First-principles data

Calculations on HfZrO4 (space group Cmmm) with PBE yield an E − E(Pmmn) of -10.18 meV per atom.